{"formula": "Sn5Pb4Si3", "sg": "P3m1", "xc": "PET-OMat-S (machine-learned potential)", "Voigt–Reuss–Hill shear modulus [GPa]": 15.92, "Young's modulus (Voigt–Reuss–Hill average) [GPa]": 41.72, "elastic stiffness c11 [GPa]": 59.86, "elastic stiffness c12 [GPa]": 27.88, "elastic stiffness c13 [GPa]": 20.92, "elastic stiffness c33 [GPa]": 71.33}
{"formula": "Cd2SeTe", "sg": "R3m", "case": "on the lattice of Hg2SeTe", "xc": "Stillinger-Weber (force field)", "Voigt–Reuss–Hill shear modulus [GPa]": 24.19, "Young's modulus (Voigt–Reuss–Hill average) [GPa]": 61.96, "elastic stiffness c11 [GPa]": 81.17, "elastic stiffness c12 [GPa]": 30.98, "elastic stiffness c13 [GPa]": 28.38, "elastic stiffness c33 [GPa]": 85.45}